## Zn₂Cd₂CaTe₅ [R3m], uniaxial strain ε = -0.75% along [0001]
HSE06 results
theoretical minimum direct band gap: 1.585 eV
strain-induced change in total energy: 0.350 meV per atom
uniaxial stress (tension positive): -0.436 GPa

## ordered Hg₀.₁₂₅Zn₀.₈₇₅Se [P3m1]
RS-DDH results
theoretical minimum direct band gap: 1.385 eV